When Ga substituting for Sn (9-fold site) in Ca3Ni2Sn4 in C2/m (1 in 16) is calculated with DFT (r2SCAN), the ΔE_sub is -0.05 eV.